DFT results

With LDA, we obtain for the (11-20) surface of rhombohedral Co1 Ni1 Si4 (No. 166) (5.6 Å slab) a ⟨d<sub>NN</sub>⟩ of 2.276 angstrom, a z<sub>max</sub> − z<sub>min</sub> of the slab's atomic positions of 3.809 angstrom and a separation of the closest pair of atoms of 2.256 angstrom.
Calculations on the (11-20) surface of MgZnO2 (R-3m) (4.5 Å film) with PBEsol yield a ⟨d<sub>NN</sub>⟩ of 2.006 angstrom, a z<sub>max</sub> − z<sub>min</sub> of the slab's atomic positions of 2.928 angstrom and a separation of the closest pair of atoms of 1.988 angstrom.
With LDA, we obtain for a two-dimensional (2D) nanosheet of Ge1 Pb1 S2 a ⟨d<sub>NN</sub>⟩ of 2.486 angstrom, a distance between the outermost atomic planes of 3.193 angstrom, a unit-cell parameter a of 5.579 angstrom, a lattice constant b of 5.592 angstrom, a mean bond length at the Pb site for 5-fold coordination of 2.801 angstrom and a mean bond length at the Ge site for 5-fold coordination of 2.695 angstrom.
Calculations on the (0 1 0) surface of monoclinic O7 Sc2 Si1 Ti1 (No. 8) (4.4 Å slab) with PBE yield a ⟨d<sub>NN</sub>⟩ of 1.782 angstrom, a z<sub>max</sub> − z<sub>min</sub> of the slab's atomic positions of 3.126 angstrom and a separation of the closest pair of atoms of 1.626 angstrom.
Calculations on the (11-20) surface of trigonal Pb3 S1 Se2 (No. 164) (6.5 Å slab) with PBE yield a ⟨d<sub>NN</sub>⟩ of 2.895 angstrom, a z<sub>max</sub> − z<sub>min</sub> of the slab's atomic positions of 4.268 angstrom and a separation of the closest pair of atoms of 2.767 angstrom.
With PBE, we obtain for the (1 0 0) surface of tetragonal Ca1 Ge2 Pd2 (No. 139) (6.5 Å slab) a ⟨d<sub>NN</sub>⟩ of 2.606 angstrom, a z<sub>max</sub> − z<sub>min</sub> of the slab's atomic positions of 4.625 angstrom and a separation of the closest pair of atoms of 2.443 angstrom.
With PBEsol, we obtain for the (1 0 0) surface of monoclinic As2 In2 Mo1 W1 (No. 12) (9.3 Å slab) a ⟨d<sub>NN</sub>⟩ of 2.660 angstrom, a z<sub>max</sub> − z<sub>min</sub> of the slab's atomic positions of 10.34 angstrom and a separation of the closest pair of atoms of 2.581 angstrom.
With PBEsol, we obtain for the (110) surface of Sc2InGaN4 (P4/mmm) (9.0 Å film) a ⟨d<sub>NN</sub>⟩ of 2.141 angstrom, a z<sub>max</sub> − z<sub>min</sub> of the slab's atomic positions of 6.948 angstrom and a separation of the closest pair of atoms of 2.063 angstrom.
With PBEsol, we obtain for a two-dimensional (2D) nanosheet of Ga1 S2 Sb3 Se2 Te2 a ⟨d<sub>NN</sub>⟩ of 2.675 angstrom, a distance between the outermost atomic planes of 6.624 angstrom, a unit-cell parameter a of 3.942 angstrom, a lattice constant b of 7.077 angstrom, a mean bond length at the Se site for 3-fold coordination of 2.767 angstrom and a mean bond length at the S site for 3-fold coordination of 2.678 angstrom.
With PBEsol, we obtain for the (0 1 0) surface of monoclinic Hf1 O4 Sn1 (No. 14) (4.8 Å slab) a ⟨d<sub>NN</sub>⟩ of 1.976 angstrom, a z<sub>max</sub> − z<sub>min</sub> of the slab's atomic positions of 4.434 angstrom and a separation of the closest pair of atoms of 1.951 angstrom.
With PBEsol, we obtain for the (001) surface of FeB-type TiSi (Pnma) (12.4 Å film) a ⟨d<sub>NN</sub>⟩ of 2.450 angstrom, a z<sub>max</sub> − z<sub>min</sub> of the slab's atomic positions of 11.58 angstrom and a separation of the closest pair of atoms of 2.369 angstrom.
Calculations on the (11-20) surface of trigonal Lu1 O3 Sc1 (No. 156) (6.9 Å slab) with LDA yield a ⟨d<sub>NN</sub>⟩ of 2.027 angstrom, a z<sub>max</sub> − z<sub>min</sub> of the slab's atomic positions of 5.476 angstrom and a separation of the closest pair of atoms of 1.951 angstrom.
With PBE+D3(BJ), we obtain for a two-dimensional (2D) nanosheet of orthorhombic ordered Sb<sub>2</sub>Se<sub>1.5</sub>Te<sub>1.5</sub> (No. 31) (layer count 1) a ⟨d<sub>NN</sub>⟩ of 2.776 angstrom, a distance between the outermost atomic planes of 11.83 angstrom, a unit-cell parameter a of 4.107 angstrom and a lattice constant b of 11.46 angstrom.
With PBE+D3(BJ), we obtain for a two-dimensional (2D) nanosheet of orthorhombic Sr1 Te6 Zr1 (No. 38) (2-layer) a ⟨d<sub>NN</sub>⟩ of 3.065 angstrom, a distance between the outermost atomic planes of 21.84 angstrom and a mean spacing of neighbouring layers of 12.66 angstrom.
With PBEsol, we obtain for the (1 1 0) surface of zinc-blende CuBr (11.8 Å slab) (remark: doubtful: the cells may differ in a second way, such as a distortion that only some of them made, so their differences needn't come from the stated change) a ⟨d<sub>NN</sub>⟩ of 2.380 angstrom, a z<sub>max</sub> − z<sub>min</sub> of the slab's atomic positions of 10.31 angstrom and a separation of the closest pair of atoms of 2.355 angstrom.
Calculations on the (0 1 0) surface of orthorhombic Si4 Ta1 Ti1 (No. 38) (3.5 Å slab) with PBEsol yield a ⟨d<sub>NN</sub>⟩ of 2.471 angstrom, a z<sub>max</sub> − z<sub>min</sub> of the slab's atomic positions of 3.211 angstrom and a separation of the closest pair of atoms of 2.372 angstrom.
With PBEsol, we obtain for the (11-20) surface of trigonal Fe1 Mn1 Te2 (No. 164) (4.1 Å slab) a ⟨d<sub>NN</sub>⟩ of 2.590 angstrom, a z<sub>max</sub> − z<sub>min</sub> of the slab's atomic positions of 2.889 angstrom and a separation of the closest pair of atoms of 2.585 angstrom.
Calculations on the (0 1 0) surface of monoclinic Al1 Ga1 In2 N4 (No. 8) (6.7 Å slab) with PBE yield a ⟨d<sub>NN</sub>⟩ of 1.939 angstrom, a z<sub>max</sub> − z<sub>min</sub> of the slab's atomic positions of 5.336 angstrom and a separation of the closest pair of atoms of 1.817 angstrom.
Calculations on the (1 1 0) surface of chalcopyrite-type CuInTe<sub>2</sub> (8.7 Å slab) with LDA yield a ⟨d<sub>NN</sub>⟩ of 2.543 angstrom, a z<sub>max</sub> − z<sub>min</sub> of the slab's atomic positions of 6.907 angstrom and a separation of the closest pair of atoms of 2.446 angstrom.
Calculations on the (010) surface of Au2O3 (Fdd2) (12.8 Å film) with r2SCAN yield a ⟨d<sub>NN</sub>⟩ of 1.978 angstrom, a z<sub>max</sub> − z<sub>min</sub> of the slab's atomic positions of 11.65 angstrom and a separation of the closest pair of atoms of 1.948 angstrom.
Calculations on the (1 0 0) surface of orthorhombic ordered Zr<sub>0.5</sub>Ti<sub>0.5</sub>O<sub>2</sub> (No. 31) (7.8 Å slab) with PBEsol yield a ⟨d<sub>NN</sub>⟩ of 1.851 angstrom, a z<sub>max</sub> − z<sub>min</sub> of the slab's atomic positions of 6.215 angstrom and a separation of the closest pair of atoms of 1.795 angstrom.
Calculations on the (0 1 0) surface of monoclinic Ru2 S2 Se1 Sn1 (No. 7) (12.0 Å slab) with PBEsol yield a ⟨d<sub>NN</sub>⟩ of 2.339 angstrom, a z<sub>max</sub> − z<sub>min</sub> of the slab's atomic positions of 10.81 angstrom and a separation of the closest pair of atoms of 2.198 angstrom.
Calculations on the (11-20) surface of wurtzite InN (No. 186) (3.6 Å slab) with PBE yield a ⟨d<sub>NN</sub>⟩ of 2.074 angstrom, a z<sub>max</sub> − z<sub>min</sub> of the slab's atomic positions of 1.843 angstrom and a separation of the closest pair of atoms of 2.074 angstrom.
With PBE+D3(BJ), we obtain for a sheet of Hf2TiSe6 (C2/m) (2 layers) a ⟨d<sub>NN</sub>⟩ of 2.606 angstrom, a distance between the outermost atomic planes of 9.294 angstrom and a mean spacing of neighbouring layers of 6.040 angstrom.
Calculations on the (100) surface of Sc3In2N5 (C2/m) (18.4 Å film) with PBEsol yield a ⟨d<sub>NN</sub>⟩ of 2.187 angstrom, a z<sub>max</sub> − z<sub>min</sub> of the slab's atomic positions of 17.24 angstrom and a separation of the closest pair of atoms of 1.990 angstrom.
With PBEsol, we obtain for the (10-10) surface of trigonal Cr1 Sb2 Ti1 (No. 164) (7.0 Å slab) a ⟨d<sub>NN</sub>⟩ of 2.697 angstrom, a z<sub>max</sub> − z<sub>min</sub> of the slab's atomic positions of 5.831 angstrom and a separation of the closest pair of atoms of 2.681 angstrom.
Calculations on a (110)-oriented film of In1 Pb1 Te2 (t<sub>film</sub> ≈ 13 Å, surface ∥ parent {100}_cubic, outermost Pb → Sn) with PBEsol yield a ⟨d<sub>NN</sub>⟩ of 3.026 angstrom, a distance between the outermost atomic planes of 9.764 angstrom and a nearest-neighbor distance between a substituted site and the rest of the film of 2.958 angstrom.
Calculations on a (100)-oriented film of Al1 Ga1 O3 (~12 Å thick, indexed on the ordered crystal's axes, outermost Al replaced by In) with PBE yield a ⟨d<sub>NN</sub>⟩ of 1.885 angstrom, a distance between the outermost atomic planes of 10.59 angstrom and a nearest-neighbor distance between a substituted site and the rest of the film of 2.096 angstrom.
Calculations on the (111) surface of YPb3 (Pm-3m) (8.5 Å film) with PBE yield a ⟨d<sub>NN</sub>⟩ of 3.325 angstrom, a z<sub>max</sub> − z<sub>min</sub> of the slab's atomic positions of 5.841 angstrom and a separation of the closest pair of atoms of 3.200 angstrom.
Calculations on the (100) surface of La2PtAlSi2 (Imm2) (6.4 Å film) with PBE yield a ⟨d<sub>NN</sub>⟩ of 2.699 angstrom, a z<sub>max</sub> − z<sub>min</sub> of the slab's atomic positions of 4.620 angstrom and a separation of the closest pair of atoms of 2.434 angstrom.
With PBEsol, we obtain for the (0 1 0) surface of orthorhombic ordered MnP<sub>0.5</sub>As<sub>0.5</sub> (No. 26) (17.7 Å slab) a ⟨d<sub>NN</sub>⟩ of 2.273 angstrom, a z<sub>max</sub> − z<sub>min</sub> of the slab's atomic positions of 16.54 angstrom and a separation of the closest pair of atoms of 2.182 angstrom.
With LDA, we obtain for the (11-20) surface of trigonal ordered InP<sub>0.5</sub>Sb<sub>0.5</sub> (No. 156) (8.7 Å slab) a ⟨d<sub>NN</sub>⟩ of 2.572 angstrom, a z<sub>max</sub> − z<sub>min</sub> of the slab's atomic positions of 7.573 angstrom and a separation of the closest pair of atoms of 2.481 angstrom.